DFT results

the reaction Si2H6* + I* → SiH3SiH2* + HI* on Mo/Si-terminated tetragonal MoSi2(110)
functional: RPBE//rev-vdW-DF2
remark: not checked against measurements; an adsorbate has partly split
energy change of the surface reaction, each species adsorbed on its own: 0.95 eV

Si52N56H16 model of Si-rich a-SiN:H with 13% hydrogen content, reaction Si-N + HBr → Si-Br + H-N of one molecule with one Si-N bond, at one 1.82 Å bond picked as typical, with the attacked Si bonded to 3 N and 1 Si, and the leaving N to 3 Si at angles of 104° and 113° to the bond
functional: r2SCAN on r2SCAN+rVV10 geometries
remark: the same calculation in r2SCAN+rVV10 missed its lab check on reaction energies; the glass is a bond-switching model; the molecule falls apart with no barrier; the attacked bond doesn't fully break
energy change on reaction, starting from the free gas and the gas-free glass (negative when favoured): 0.47 eV

amorphous SiO2 with a surface OH concentration of 4.1 per nm², reaction O-H* + O-GeCl3* → (O)2GeCl2* + HCl (later ligand exchange; following O-H* + GeCl4 → O-GeCl3* + HCl; the grafted Ge is bonded to one O of the surface), surface cell area 1.45 nm²
functional: r2SCAN+rVV10
remark: not checked against measurements; one patch of a glass that a learned potential made
energy change of reaction, final state = separated products: 0.71 eV
energy of reaction to the separated products, best of the sites examined: 0.58 eV
reaction energy to the adsorbed products, before desorption: 0.43 eV
E_des of the gaseous product: 0.28 eV

surface reaction CH2C(O)CHC(CH2)O(ads) + O(ads) → CH2C(O)CHC(CH)O(ads) + OH(ads) on Rh(100)
functional: RPBE//rev-vdW-DF2
remark: not checked against measurements
energy change of the surface reaction, each species adsorbed on its own: 0.08 eV

reaction Ni(CH2CHCH2)* → Ni* + CH2CHCH2* on Ni/Si-terminated NiSi(010) (axes b < a < c)
functional: rev-vdW-DF2
remark: this method puts whole depositions too far uphill
energy change of the surface reaction, each species adsorbed on its own: -0.03 eV

Ti(CH3)Cl3_ads + Si_ads → Ti(CH3)Cl2_ads + SiCl_ads on (Si,Ti)-terminated Ti5Si3(0001)
functional: optB88-vdW//rev-vdW-DF2
remark: this method puts whole depositions too far uphill; the program warned about an electronic state
energy change of the surface reaction, each species adsorbed on its own: -0.37 eV

otherwise H-saturated 3C-SiC(001)-2×1 slab, reaction SiH2Cl* + H* → SiH2* + HCl(g) (elimination from an adsorbed fragment; the group's Cl leaves with the other site's H, and its Si atom bonds to that site) at the two atoms of one dimer (Si-SiH2Cl and Si-H), surface cell area 1.52 nm²
functional: ωB97M-V//r2SCAN+rVV10
remark: not checked against measurements; other bonds change too
energy change of reaction, final state = separated products: 3.07 eV
reaction energy to the adsorbed products, before desorption: 2.84 eV
E_des of the gaseous product: 0.23 eV

otherwise H-covered Si(001)-2×1, reaction Ge2H5* + H* → GeH2* + GeH4(g) (elimination from an adsorbed fragment; the group's GeH3 leaves with the other site's H, and its Ge atom bonds to that site) at the two atoms of one dimer (Si-Ge2H5 and Si-H), 2.36 nm² cell
functional: rev-vdW-DF2//r2SCAN+rVV10
remark: not checked against measurements; other bonds change too
energy of reaction including desorption of the gaseous product: 1.48 eV
reaction energy to the adsorbed products, before desorption: 1.24 eV
desorption energy E_des of the gaseous product: 0.24 eV

reaction Al(acac)Cl* → Al(acac)* + Cl* on Al/Cu-terminated θ-CuAl2(101), acac: acetylacetonate
functional: optB88-vdW//rev-vdW-DF2
remark: this method puts whole depositions too far uphill
energy change of the surface reaction, each species adsorbed on its own: 0.75 eV

CN_ads → C_ads + N_ads on Ir(111) (N precoverage 5.8 nm⁻²), 1.03 nm² surface supercell
functional: rev-vdW-DF2
remark: not checked against measurements
energy change of the surface reaction, each species adsorbed on its own: 1.16 eV

the reaction NH3* → NH2* + H* on Ru/Si-terminated CsCl-type RuSi(110) precovered with 10.3 Si per nm², 0.97 nm² cell
functional: rev-vdW-DF2
remark: not checked against measurements
energy change of the surface reaction, each species adsorbed on its own: -0.28 eV

hydrogenated amorphous silicon carbonitride (SiCN:H) with 21% H (modelled as Si46N32C26H28), reaction Si-N + HCl → Si-Cl + H-N of one molecule with one Si-N bond, at one 1.73 Å bond picked as typical, with the attacked Si bonded to 2 N and 2 C, and the leaving N to 3 Si at angles of 121° and 122° to the bond
functional: r2SCAN on r2SCAN+rVV10 geometries
remark: the same calculation in r2SCAN+rVV10 missed its lab check on reaction energies; the glass is a bond-switching model; this glass's gap and easiest reactions may be those of defects; the attacked bond doesn't fully break
energy change on reaction, starting from the free gas and the gas-free glass (negative when favoured): 1.85 eV